crystal & space group & functional & computed energy band gap [eV] \\
\hline
monoclinic Cu10FeGe5S20Zn4 & C2 & r²SCAN & 0.80 \\
monoclinic Ba2CuF14MgMo2 & C2/c & HSE06 & 2.38 \\
orthorhombic KRbS & Pnma & GW (G₀W₀@r²SCAN) & 4.43 \\
triclinic Ca2La3N6Np & P-1 & HSE06 & 1.07 \\
orthorhombic CeH5Mn & Cmcm & HSE06 & 1.32 \\
half-Heusler MgNiSb & - & r²SCAN & 0.00 \\
Rb2GeTe3O12 & R-3m & HSE06 & 2.58 \\
orthorhombic IrRh5Ti2 & Pbam & r²SCAN & 0.00 \\
orthorhombic AlO4V & Cmcm & HSE06 & 4.75 \\
rhombohedral Bi3Rb3S8Zr & R-3m & HSE06 & 2.45 \\
monoclinic Ca3MgNb2O9 & P2_1/c & HSE06 & 5.00 \\
monoclinic BaS16Ti12 & Cm & HSE06 & 0.00 \\